Calculated properties

rev-vdW-DF2 predicts that CHCHCCHCH on the Si-terminated C49-TiSi2(021) surface (a < c < b) (remark: this method missed its lab check) has a formation energy referenced to gas-phase CH4 and H2 of 4.57 eV.

ωB97M-V//ωB97X-D3(BJ) gives the gas-phase dissociation Zr(SMe)4⁺ → Zr(SMe)3 + SMe⁺ (remark: not checked against measurements) an energy change on dissociation at 0 K of 4.70 eV.

r²SCAN ΔSCF on r²SCAN+rVV10 geometries predicts that a surface Ru atom (bonded to 9 Ru, and to N of the adsorbate; 0.1 Å above the adsorbate-free surface's top heavy atom) beside reacted SiH2(NHtBu)2 (split into C8H21N2Si (on Ru) and H (on Ru)) on clean Ru(0001) (surface coverage 0.63 nm⁻²) (remark: its lab check passed, but had no case like this; other products may be lower) has a Ru 3d5/2 BE (vs. E_F, one-point calibration to experiment) of 279.81 eV, a Ru 3d5/2 relative binding energy (substrate line set to zero) of -0.19 eV, a Ru 3d5/2 BE shift from the substrate line (initial-state part only) of -0.14 eV and a final-state term of ΔE_B(Ru 3d5/2) relative to the substrate peak of -0.05 eV.

r²SCAN+rVV10 predicts that Mg-doped tetragonal (P42/nmc) HfO2 with Mg on 3.12% of cation sites and compensating vacancies on 1.56% of O sites (in-plane lattice fixed to the polar phase's (111) plane at -3% biaxial strain, most stable orientation of this phase, one Hf31MgO63 special quasirandom structure) (remark: the tetragonal cell is distorted, and is tetragonal only on average) has a volume per cation of 33.78 Å^3 and a σ_in-plane, mean (+ tensile, − compressive) of 0.7 GPa.

r²SCAN predicts that a Zn atom (neighbours O at 1.90, 1.97 and 2.03 Å; H at 1.65 Å; nearest metal Ga at 2.97 Å; 1.65 Å from the defect) at an O vacancy holding two H (charge +2; as one H on metal and a hydroxyl; the missing O was bonded to 3 In and 1 Zn; nearest metals Zn at 1.7 Å, In at 2.2 Å, In at 2.3 Å, In at 2.5 Å and Zn at 3.0 Å) in amorphous InGaZnO4 (remark: not checked against measurements; a learned potential made the glass; without the cell's charged background, about 0.2 eV higher per unit of positive charge; with the core hole its sign may differ) has a Zn 1s XPS binding energy shift (initial-state approximation) referenced to the mean of all Zn sites in the defect-free film of 0.89 eV and a change in the atom's initial-state Zn 1s binding energy on introducing the defect of 0.66 eV.

one-shot HSE06 on r²SCAN+rVV10 orbitals and geometries predicts that an unsupported 8-cation-layer (101) slab cleaved from ferroelectric o-Hf0.5Zr0.5O2 (Pca21) (polar axis c, Hf and Zr in alternate planes, with 1 × (O replaced by N on the positive face and H⁺ added on the negative face) per 37 Å² cell) (remark: not checked against measurements; sensitive to the arrangement of H) has an ionization energy shift with respect to the bare film (referenced to the bulk band edge, average of both faces) of -0.41 eV.

r²SCAN+rVV10 on rescaled r²SCAN geometries predicts that the point defect O_i in Ti2AlC (space group P6_3/mmc, no. 194) (energetically preferred site, O with 3 Al and 2 Ti neighbors, referenced to O2 gas) (remark: not checked against measurements) has a solution energy E_sol excluding zero-point energy of -4.17 eV and an energy of dissolution (r2SCAN ZPVE included) of -4.15 eV.

rev-vdW-DF2 predicts that the band of the bend of OH bonded to Si (mixed with the Si-O stretch of OH bonded to Si; motion of the slab's own bonds; the 4th highest in wavenumber of 4 such; one mode per cell) at the reacting site before the step O-H* + SiMe3(NMe2) → O-SiMe2(NMe2)* + CH4 on amorphous SiO2 with 4.1 OH per nm² (1.5 nm² cell) (remark: such values missed their lab check in r2SCAN+rVV10; one small patch, and a learned potential made the glass; less sure, as it couples to atoms that were held) has a harmonic vibrational wavenumber ν̃ of 818 1/cm.

r²SCAN ΔSCF on r²SCAN+rVV10 geometries gives a Ga atom (bonded to 3 C, and to O of the surface) of intact adsorbed GaMe3 on TiN(111) covered by 2/3 ML O + 1/3 ML OH, both on the N sites that continue the bulk lattice (surface coverage 1.08 nm⁻²) (remark: not checked against measurements; an idealized termination) an initial-state part of the Ga 2p3/2 shift (relative to Ga bonded to 3 C in gaseous GaMe3, after adding the adsorbate-free surface's work function) of -1.19 eV.

r²SCAN+rVV10 gives the reaction B-O + H2 → B-H + H-O of one molecule with one B-O bond in BPSG with an atomic ratio B:P:Si = 3:2:14 (modeled as Si28B6P4O75) (at one 1.36 Å bond selected for low product energy, attacked B coordinated by 3 O, leaving O by 1 B and 1 Si, B–O–Si angle 149°) (remark: the glass is a bond-switching model) a zero-point shift in the energy of the molecular precursor state at the bond (free gas and empty glass as reference) of 0.07 eV and a zero-point energy correction to the transition-state energy relative to the free gas and the empty glass of 0.14 eV.

r²SCAN predicts that the (11-20) 180° domain wall in wurtzite GaN (armchair inversion domain boundary, -2% biaxial strain perpendicular to the c axis) (remark: not checked against measurements) has a σ_DW of 422.4 mJ/m², a domain-wall motion barrier per unit wall area of 369.2 mJ/m² and a polarization change across the domain wall of 283.6 μC cm⁻².

r²SCAN+rVV10 gives a free-standing (001) film of 3 cation layers cut from polar orthorhombic (Pca21) HfO2 (polar axis c, bare) (remark: not checked against measurements; it may have no barrier to the lower form; only metastable) a mid-film polar off-centering as a proportion of bulk, measured along the bulk off-centering direction of 41 %, an in-plane cation–anion polar displacement magnitude δ_∥ at the film center of 0.007 angstrom and a cation off-centering with respect to the anion sublattice in the middle of the film, toward the positive face of 0.117 angstrom.

TASK on r²SCAN geometries predicts that the P42/mnm phase of SnO2 in which chlorine substitutes for 1.04% of the oxygen atoms (5.7×10²⁰ dopants per cm³) (ordered uncharged dopants of point symmetry mm2, r2SCAN-optimized lattice of the undoped material, spin-orbit effects ignored) (remark: the same calculation in HSE06 missed its lab check; another form is close in energy, and other methods may prefer it) has a Burstein–Moss shift of the undoped host at the same electron concentration in the rigid-band approximation of 0.956 eV, a rigid-band electron optical effective mass of the undoped host at equal carrier density of 0.358 mₑ and a ħω_p (unscreened, undoped host in the RBA, equal electron density) of 1.49 eV.

r²SCAN+rVV10 gives the reaction AlCl3 → AlCl2* + Cl* (dissociative adsorption) on clean Mo(110) (1.12 nm² surface cell) (remark: not checked against measurements) an E_ads before reaction (negative = bound) of -2.73 eV.

r²SCAN predicts that an In atom (neighbours O at 2.13, 2.22, 2.25, 2.27 and 2.36 Å; H at 1.91 Å; nearest metal Ga at 3.17 Å; 1.91 Å from the defect) at an O vacancy holding one H (charge +1; as H on metal; the missing O was bonded to 3 In and 1 Ga; nearest metals In at 2.1 Å, Ga at 2.2 Å, In at 2.3 Å, In at 2.7 Å and Zn at 3.0 Å) in a-InGaZnO (In:Ga:Zn = 4:1:1) (remark: not checked against measurements; a learned potential made the glass; without the cell's charged background, about 0.2 eV higher per unit of positive charge; with the core hole its sign may differ) has an In 1s XPS binding energy shift (initial-state approximation) referenced to the mean of all In sites in the defect-free film of 0.76 eV and a change in the atom's initial-state In 1s binding energy on introducing the defect of 0.38 eV.

transition-state theory on rev-vdW-DF2//r²SCAN+rVV10 predicts that the reaction [C5H14NSi]* + SiH(NMe2)3 → NMe2* + [C5H14NSi]SiH(NMe2)2* (SiH(NMe2)3 = tris(dimethylamino)silane) at a full inhibitor layer of (dimethylamino)trimethylsilane (bound by SiMe3(NMe2) → SiC5H14N* + ½ H2; 2.0 per nm²) on bare W(110) (1.48 nm² cell, gas at 10 Pa) (remark: not checked against measurements; from a constrained structure, not a true saddle; the final products' energy is unknown; with estimated vibrations) has a log10(r_net / s⁻¹) per site at 150 °C, competing reactions neglected of -46.7, a log10(r_net / s⁻¹) per site at 250 °C, competing reactions neglected of -38.6 and a log10(r_net / s⁻¹) per site at 350 °C, competing reactions neglected of -33.0.

HSE06 (partly with r²SCAN force constants) + T-matrix and Boltzmann transport predicts that the point defect Mg_i in 4H-SiC (4H polytype, +2 charge state, defect concentration 1×10²⁰ cm⁻³, free-carrier scattering neglected, directionally averaged) (remark: the same calculation in r2SCAN missed its lab check on dopants that give free carriers; the defect's scattering is probably a little low; from a small supercell, whose images affect the defect strongly) has a 300 K lattice thermal conductivity with phonon MFPs boundary-limited to 20 nm of 24.3 W/m-K, a 300 K lattice thermal conductivity with phonon MFPs boundary-limited to 100 nm of 55.9 W/m-K and a 300 K lattice thermal conductivity with phonon MFPs boundary-limited to 1000 nm of 133 W/m-K.

r²SCAN+rVV10 gives ZrO2 (polar orthorhombic Pca2₁) doped with Cr on 18.8% of the cation sublattice and charge-balanced by vacancies on 4.69% of O sites (stress-free, one Zr26Cr6O61 SQS, monodomain, 1 = long axis, 3 = polarization direction with fluorite as the nonpolar reference) (remark: not checked against measurements; the polar phase is strongly distorted) a piezoelectric constant e33 of -1.71 C m⁻², a piezoelectric constant e31 of -0.17 C m⁻², a piezoelectric constant e32 of -0.85 C m⁻², a piezoelectric constant e15 of -0.03 C m⁻² and a piezoelectric constant e24 of 0.65 C m⁻².

rev-vdW-DF2 on r²SCAN+rVV10 geometries predicts that the reaction Si-C + H2O → Si-OH + H-C of one molecule with one Si-C bond in non-crystalline SiOCN with 11 atom % H (represented by Si40O40N18C10H14) (at one 1.98 Å bond picked for a low transition state and for a low product, with the attacked Si bonded to 2 O, 1 N and 1 C, and the leaving C to 2 H and 2 Si at angles of 97°, 109° and 140° to the bond) (remark: the same calculation in r2SCAN+rVV10 missed its lab check on reaction energies; the glass is a bond-switching model) has an overall reaction energy from the free gas molecule and guest-free glass to the product (negative if downhill) of -2.49 eV.

CCSD(T)//ωB97X-D3(BJ) predicts that the gas-phase dissociative electron attachment e⁻ + ZnMe(SH) → Zn(SH)⁻ + CH3 (remark: not checked against measurements) has a thermochemical threshold E_th(0 K) of 1.44 eV.

r²SCAN+rVV10 predicts that Y/Nb-codoped ZrO2 in the antipolar Pbca phase, 3.12 cation% Y and 3.12 cation% Nb (zero pressure, one Zr30YNbO64 SQS) has a volume per cation of 33.70 Å^3.

r²SCAN gives an added Ge atom in a-SiCN:H (H content 39 at.%) (q = +2, average of the lowest-energy sites of the cells) (remark: this method missed its lab check; the glass is a bond-switching model) a nearest-neighbour distance from Ge of 2.05 angstrom.

ωB97M-V//ωB97X-D3(BJ) predicts that the gas-phase dissociative electron attachment e⁻ + InCl2(OEt) → InCl(OEt)⁻ + Cl (remark: not checked against measurements) has a thermochemical threshold E_th(0 K) of 0.75 eV.

DD-RSH-CAM gives the point defect P_N in ordered In0.125Al0.875N (space group Cm, no. 8) (alloy with ordered site occupancy, 2a crystallographic site with 4 adjacent aluminum atoms, 1.94 Å away on average) a charge-state transition level (1+/2+) referenced to the VBM of 1.00 eV, a charge-state transition level (1+/2+) under the CBM of 4.23 eV, a charge-state transition level (0/1+) referenced to the VBM of 1.30 eV and a charge-state transition level (0/1+) under the CBM of 3.93 eV.